Formula & Symmetry & System & Method & E$_{surf}$ [J/m2] \\
\hline
Tl$_{2}$CdGeTe$_{4}$ (100) surface & I$\bar{4}$2m, No. 121 & 12.5 Å film & MACE-MPA-0 (machine-learned potential) & 0.1 \\